Task: estimate the r2SCAN+rVV10 result for the etch step (*Si)2(*SiH)Si(NH2) + HF(g) + H2O(g) → (*Si)(*SiH)SiF(NH2) + *SiH + H2O(g) (HF breaking the Si-Si back bond, with H2O as the proton's relay) on Si(100)-(2×1), with one NH2 and one H on each dimer, and every NH2 on the same side of the row (1.18 nm² cell) (remark: its k-points omit Γ, so the gap may be too wide).
Answer: slab LUMO energy vs. vacuum after reaction, with any gas-phase product removed -2.94 eV

Task: estimate the HSE06-D3(BJ)//r2SCAN+rVV10 result for the etch step (*N)2(*NH)SiF + HF(g) + H2O(g) → (*N)2SiF2···*NH2 + H2O(g) (HF adding across the Si-N back bond (to *NH), with H2O as the proton's relay) on β-Si3N4(0001) with 6.0 OH and 6.0 NH per nm² (1.50 nm² cell) (remark: one edge is a state of the slab's back; the surface is metastable, as it has a lower form).
Answer: slab LUMO energy vs. vacuum after reaction, with any gas-phase product removed -2.01 eV

Task: estimate the HSE06-D3(BJ)//r2SCAN+rVV10 result for the etch step (*O)2SiF2 + HF(g) + HF(g) → (*O)SiF3 + *OH + HF(g) (HF breaking the Si-O back bond, with a second HF as the proton's relay) on amorphous SiO2 with 4.1 × 10¹⁴ F atoms/cm² (Si center, neighbors before reaction F (1.56 Å), F (1.58 Å), O (1.60 Å) and O (1.61 Å), scission of the 1.61 Å bond, 1.45 nm² cell) (remark: one edge is a state of the slab's back; one patch of a glass that a learned potential made; one site of one small amorphous model; the surface is metastable, as it has a lower form).
Answer: slab LUMO energy vs. vacuum after reaction, with any gas-phase product removed -2.08 eV

Q: What does r2SCAN+rVV10 give for the etch step (*Ge)2(*GeH)GeH + MeOH(g) → (*Ge)2(*GeH)Ge(OCH3) + H2(g) (MeOH replacing H) on Ge(100)(2×1) with two H atoms per dimer (one on each Ge) (simulation box with 1.28 nm² in-plane area) (remark: its k-points omit Γ, so the gap may be too wide)?
A: The slab LUMO energy vs. vacuum after reaction, with any gas-phase product removed is -3.62 eV.